First-principles data

SrLa5Bi6 (#12) | r²SCAN+rVV10 | g(EF) 0.39 per eV per atom
SrPt2Ga2 (#129) | r²SCAN | g(EF) 0.48 per eV per atom